Calculated properties

A surface Si atom (bonded to 3 N, and to O of the adsorbate; 0.3 Å below the adsorbate-free surface's top heavy atom) beside intact adsorbed dicobalt hexacarbonyl tert-butylacetylene on clean β-Si3N4(0001) slab (surface concentration Γ = 0.67 nm⁻²) was studied in HSE06 ΔSCF on r2SCAN+rVV10 geometries (remark: its lab check passed, but had no case like this; the surface is metastable, as it has a lower form; partly dissociated, with a bond stretched by over 18%; at best metastable, as a reacted form is lower; a bond of the surface opens), where its binding energy E_b of the silicon 2p3/2 level with respect to the vacuum level of the surface without adsorbates (calibrated to one measured line) equals 107.62 eV and its E_B(Si 2p3/2) − E_B(substrate Si 2p3/2) equals 0.81 eV. Within harmonic transition-state theory on optB88-vdW//rev-vdW-DF2, the reaction CHCH(CH)O* → CHCHO* + CH* on Ir(100) (remark: the same calculation in rev-vdW-DF2 missed its lab check on barriers) is found to have a log10 of the forward rate coefficient in s⁻¹ at 200 °C of 8.4, a log10 of the forward rate coefficient in s⁻¹ at 300 °C of 9.3, a log10 of the forward rate coefficient in s⁻¹ at 400 °C of 10.0 and a log10 k_b (s⁻¹ per site, unit coverages) at 300 °C of -2.1. Within PBEsol on HSE06 geometries, a defect pair of O incorporated on the N sublattice and O incorporated on the N sublattice in h-BN (space group P63/mmc) (at the measured lattice, charge +1, spin 1/2, about Cs symmetry, nucleus: B with 1 N at 1.46 Å and 2 O at 1.56 Å, with the most spin) is found to have a ¹¹B isotropic HFCC of 481 MHz, a dipolar hyperfine coupling T of ¹¹B (A∥ = a_iso + 2T) of 35.4 MHz, a C_Q(¹¹B) of -2.47 MHz and a site spin magnetisation (Voronoi-cell integration) of 0.638 electrons. gaseous SiF2(NH2)2 (name: diaminodifluorosilane) was studied in binary-encounter-Bethe (BEB) theory on G0W0 levels//ωB97X-D3(BJ) (remark: not checked against measurements), where its total electron ionization cross section at 12 eV equals 0.174 Å², its total electron ionization cross section at 15 eV equals 0.716 Å², its total electron ionization cross section at 20 eV equals 2.38 Å², its total electron ionization cross section at 30 eV equals 5.51 Å², its total electron ionization cross section at 50 eV equals 8.62 Å² and its total electron ionization cross section at 70 eV equals 9.68 Å². Within DFT-r2SCAN, wurtzite CdSe (P6₃mc) in which Ga replaces 6.25% of the Cd atoms, a dopant density of 1.1×10²¹ cm⁻³ (without spin-orbit coupling, r2SCAN+rVV10 cell size and shape kept as before doping, periodically spaced neutral dopants) (remark: not checked against measurements) is found to have an E_F − E_C (undoped host with the same number of electrons in jellium) of 1.508 eV. Within HSE06 on r2SCAN geometries, an O atom (bonded to 3 Ga; 3.56 Å from the defect) at an O vacancy holding two H (charge +2; as one H on metal and a hydroxyl; the missing O was bonded to 3 Ga; nearest metals Ga at 1.7 Å, Ga at 2.1 Å, Ga at 2.9 Å, Ga at 3.3 Å and Ga at 3.4 Å) in amorphous Ga2O3 (remark: such values missed their lab check; a learned potential made the glass) is found to have a ¹⁷O QCC (C_Q) of -5.49 MHz. Within rev-vdW-DF2, WCl5(g) + 5/4 CH3OH(g) → W(s) + 5/4 CO(g) + 5 HCl(g) (remark: this method missed its lab check, putting depositions too far uphill) is found to have a ΔE_rxn (electronic) of 2.67 eV, a reaction free energy ΔG(T = 200 °C, p_i = 1 bar for each gas) of -0.36 eV, a reaction free energy ΔG(T = 300 °C, p_i = 1 bar for each gas) of -0.87 eV and a reaction free energy ΔG(T = 400 °C, p_i = 1 bar for each gas) of -1.39 eV. Within ωB97X-D3(BJ), the TS of the protolysis RuCl4(g) + (CH3)2NNH2(g) → Ru(CH3N(CH3)NH)Cl3(g) + HCl(g) (along the singlet reaction coordinate) is found to have a magnitude of ν_imag of 793 cm⁻¹ and an overall charge on the first reactant's atoms by Hirshfeld (stockholder) partitioning of -0.40 e. Within DFT-HSE06, Nb on Ge's site in α-quartz GeO2 (space group P3121) (remark: less sure for a partly filled d or f shell; the host's gap may be too narrow; this method missed its lab check) is found to have a trap level E_t − E_v (+1/-1) of 5.05 eV and a trap depth E_c − E_t (+1/-1) of 0.53 eV. A defect pair of a substitutional Pt dopant and a substitutional S dopant in diamond cubic Si (charge -1, spin 1/2, about Cs symmetry, nucleus: Si with 4 Si at 2.36 to 2.37 Å, 5.96 Å from the atom with the most spin, mean of 2 alike) was studied in DFT-HSE06 (remark: this charge is never the stable one), where its site spin magnetisation (Voronoi-cell integration) equals 0.032 electrons, its s-orbital spin population in the atom's PAW sphere equals 0.004 electrons, its p-orbital spin population in the atom's PAW sphere equals 0.011 electrons and its d-projected spin magnetization within the atom's PAW sphere equals 0.001 electrons. Within harmonic transition-state theory on optB88-vdW//rev-vdW-DF2, the reaction Si2H6* → SiH3SiH2* + H* on Si-terminated NiSi2(111) precovered with 15.6 Ni per nm² (1.15 nm² cell) (remark: the same calculation in rev-vdW-DF2 missed its lab check on clean surfaces' barriers; the surface itself rearranges) is found to have a log10 k_b (s⁻¹ per site, unit coverages) at 300 °C of 8.7 and a log10 of the reactive sticking probability at 300 °C of 0.0. Within r2SCAN+rVV10, a single Ti adatom at a close-packed step of Ag(100) (remark: this method missed its lab check on metal adatoms; the adatom is metastable, as it's lower once it enters or rearranges the surface) is found to have a step-foot adsorption energy, E_ads = E(slab+atom) − E(slab) − E(atom) of -3.258 eV. the aqueous conversion of [WO(C4H4O6)(OH)(H2O)] (distorted square pyramidal, doublet, ligand bound by 1 alcohol O and 1 carboxyl O, protonated at alcohol O and carboxyl O) to [WO(C4H5O6)(OH)2(H2O)2] (octahedral, doublet, ligand bound by 1 carboxyl O, protonated at alcohol O ×2 and carboxyl O) (balanced by liquid water; ligand, in any protonation state: L-tartrate) was studied in ωB97M-V/SMD//B3LYP-D4 with no outer waters (remark: not checked against measurements), where its standard ΔG at 25 °C equals 4.4 kJ mol⁻¹. Within r2SCAN on HSE06 geometries, Fe on Ga's site next to Sc on Ga's site in wurtzite GaN (space group P63mc) (charge 0, spin 5/2, about C1 symmetry, nucleus: Ga with 4 N at 1.93 to 1.96 Å, 3.24 Å from the atom with the most spin) is found to have a C_Q(⁶⁹Ga) of 4.50 MHz and a site spin magnetisation (Voronoi-cell integration) of 0.011 electrons. A defect pair of Ga incorporated on the Si sublattice and S incorporated on the O sublattice in quartz (SiO2) (space group P3221) (charge 0, spin 1/2, about C1 symmetry, nucleus: Ga with 3 O at 1.76 to 1.79 Å and 1 S at 2.34 Å, part of the defect, 2.34 Å from the atom with the most spin) was studied in DFT-HSE06, where its C_Q(⁶⁹Ga) equals 55.5 MHz, its asymmetry of the EFG tensor equals 0.24, its site spin magnetisation (Voronoi-cell integration) equals -0.005 electrons, its s-orbital spin population in the atom's PAW sphere equals -0.002 electrons and its p-orbital spin population in the atom's PAW sphere equals -0.006 electrons. Pt incorporated on the Sc sublattice in ScAl7N8 (space group Cm) (alloy with ordered site occupancies) was studied in DFT-HSE06, where its emission FWHM at 300 K for hole capture in charge state -1 equals 0.58 eV. N incorporated on the O sublattice in cubic Sc2O3 (space group Ia-3) (total spin moment of 0 μB in the +1 charge state and 1 μB in the 0 charge state) was studied in r2SCAN + one-dimensional multiphonon theory with HSE06 coupling (remark: a lower electronic state was found; the carrier changes its orbital on the way; one vibration describes it poorly; such values missed their lab check badly, and real capture can be far faster), where its direct multiphonon hole capture cross-section at 300 K, charge state 0 equals 1.1e-17 cm². Within DFT-r2SCAN, O at a vacancy trap on the P sublattice of MoP (space group P-6m2) (O coordinated by 3 Mo) is found to have a nearest O–Mo separation of 2.08 Å and a d(O–V_P) with the vacancy at the nearest ideal P site of 0.56 Å. A Ga atom (bonded to 4 O; to 5 O without the defect; 3.52 Å from the defect) at interstitial H (charge -1; as a hydroxyl; nearest metals In at 2.7 Å, In at 2.9 Å, Ga at 3.1 Å, Ga at 3.2 Å and In at 3.2 Å) in amorphous InGaZnO_x (In/Ga/Zn molar ratio 1/2/1) was studied in LAK on r2SCAN geometries (remark: such values missed their lab check; a learned potential made the glass; metals trap two of the electrons, and in HSE06 such forms are almost never as stable as charge +1; includes a lasting rearrangement of the glass), where its C_Q(⁷¹Ga) equals 10.8 MHz. Within r2SCAN + one-dimensional multiphonon theory with HSE06 coupling, Si incorporated on the Y sublattice in C-type Y2O3 (6-fold O-coordinated Y site, mean distance 2.28 Å, total magnetic moment 1 μB for q = +2 and 0 μB for q = +1) (remark: the host also self-traps holes; from an extrapolated curve; such values missed their lab check badly, and real capture can be far faster) is found to have a direct multiphonon hole capture cross-section at 300 K, charge state +1 of 2.8e-22 cm². Ag hopping between interstitial positions in cassiterite (SnO2) (path: the lowest for long-range travel along one line, charge +1) was studied in DFT-r2SCAN (remark: not checked against measurements), where its ΔP_min, lowest principal value of the transition-state elastic dipole tensor less the orientational average of the ground-state one (P > 0 for expansion) equals -0.1 eV, its intermediate principal value of the saddle-point elastic dipole tensor relative to the orientation-averaged ground state (positive = expansive) equals 0.9 eV and its largest principal value of the saddle-point elastic dipole tensor relative to the orientationally averaged ground-state dipole tensor (positive for lattice expansion) equals 3.6 eV. interstitial hydrogen near the interface between amorphous HfO2 and the underlying amorphous SiO2 (depth of 4.0 Å in amorphous HfO2 from interface 1, 1 O neighbor(s) in charge state +2, 3 Hf neighbor(s) in charge state -1) was studied in TASK (remark: one site in one model; its depth differs with its charge; the same calculation in HSE06 missed its lab check), where its +1/-1 trap level above the valence band edge of amorphous HfO2 equals 3.41 eV. Within ωB97M-V//r2SCAN+rVV10, the etch step COF2(g) → COF (on 1 Ni and 1 O) + F (on 2 Ni), with the surface's Ni-O parted (COF2 breaking its C-F bond) on NiO(100) at zero adsorbate coverage (1.38 nm^2 surface supercell) (remark: not checked against measurements; no Hubbard U) is found to have a reaction energy from the separated reactants to the product of -0.32 eV. SiGe (F-43m) with V on 1.56% of the Si sites (3.7×10²⁰ cm⁻³) (ordered alloy, periodic array of neutral dopants, at the undoped r2SCAN lattice, no spin-orbit coupling) was studied in DFT-r2SCAN (remark: not checked against measurements), where its root-mean-square matrix element for hole scattering by dopants, multiplied by the cell volume, at wavevector transfer 0.49 Å⁻¹ and 0.26 eV from the band edge equals 45 eV Å³. Randomly placed interstitial O atoms in Co2Si (space group Pnma) (6.2 per 100 lattice sites, begun with parallel moments) was studied in DFT-PBEsol, where its typical O–O NN distance equals 4.14 Å, its typical distance d(O–Si) to the closest Si atom equals 1.80 Å, its typical distance d(O–Co) to the closest Co atom equals 2.00 Å, its typical Si–Si NN distance equals 2.98 Å, its typical distance d(Si–Co) to the closest Co atom equals 2.26 Å and its typical Co–Co NN distance equals 2.47 Å. Within CCSD(T)//ωB97X-D3(BJ), dissociative electron attachment to gas-phase HfF4(C2H4) producing HfF4⁻ and C2H4 (remark: not checked against measurements) is found to have a 0 K thermochemical threshold energy of -0.08 eV. Within r2SCAN on HSE06 geometries, a defect pair of Sr incorporated on the Zr sublattice and Ta incorporated on the Zr sublattice in m-ZrO2 (charge 0, spin 1/2, about C1 symmetry, nucleus: Zr with 7 O at 2.04 to 2.31 Å, 3.91 Å from the atom with the most spin) (remark: this charge is never the stable one) is found to have a site spin magnetisation (Voronoi-cell integration) of 0.006 electrons. gaseous ICl2 (name: iodine dichloride) was studied in binary-encounter-Bethe (BEB) theory on Hartree-Fock orbitals with an ωB97M-V threshold (remark: not checked against measurements; its ionization threshold is unsure), where its total electron ionization cross section at 12 eV equals 0.316 Å². a •N≡Si2Ga dangling bond with an added F, near the interface of Si3N4 on polar-face Al0.25Ga0.75N (1.4 Å into a-Si3N4 from interface 1, where Si3N4 meets the metal-polar (0001) face of Al0.25Ga0.75N) was studied in DFT-HSE06 (remark: one site in one model; a lower structure may be missing; the passivant doesn't stay bonded at the defect; the defect moves or rebonds away from this site; this method missed its lab check), where its (-1/-2) charge transition level above the VBM of Al0.25Ga0.75N equals 2.71 eV. ZnSe (F-43m) with As on 6.25% of the Se sites (1.4×10²¹ cm⁻³) (periodic array of neutral dopants, at the undoped r2SCAN lattice, no spin-orbit coupling) was studied in DFT-r2SCAN (remark: not checked against measurements), where its Fermi-surface spectral weight of the unfolded band equals 60 %, its As band character at E_F equals 19 % and its replaced-atom character of the undoped band at the Fermi surface equals 4.8 %. the Hf(NH2)(HF)F3* fragmentation step giving Hf(NH2)F3* + HF* on a HfN(100) slab with an Hf/N mixed termination was studied in harmonic transition-state theory on r2SCAN+rVV10//rev-vdW-DF2 (remark: the same calculation in rev-vdW-DF2 missed its lab check on barriers; freeing the products takes more than this barrier; a reactant or product has no intact minimum), where its log10 of the forward rate coefficient in s⁻¹ at 200 °C equals 9.1, its log10 of the forward rate coefficient in s⁻¹ at 300 °C equals 9.7 and its log10 of the forward rate coefficient in s⁻¹ at 400 °C equals 10.2. Within DFT-r2SCAN, bulk GaSb (F-43m) in which 1.56% of the antimony sites are occupied by oxygen (impurity density 2.7×10²⁰ cm⁻³) (periodic array of neutral dopants, at the undoped r2SCAN+rVV10 lattice, a competing form, site symmetry -43m) (remark: not checked against measurements) is found to have an energy relative to the preferred configuration with 3m site symmetry of 0.12 eV, a mean O nearest-neighbour bond length of 2.183 Å and an O displacement from the substitutional site of 0.00 Å.